At the r2SCAN meta-GGA level, La2FeGaO6 (space group P21/c) shows a total magnetic moment per atom of 0.00 Bohr magnetons per atom.
According to r2SCAN meta-GGA, InTe2 (space group P-3m1) has a formation energy per atom of -0.23 eV atom⁻¹.
According to r2SCAN meta-GGA, the (011) surface of Dy3TaO7 (space group C2221) has a γ_surf of 0.97 J/m2.
According to r2SCANh, Tl4Au6Se5 (space group P31m) has a formation energy per atom of -0.28 eV atom⁻¹.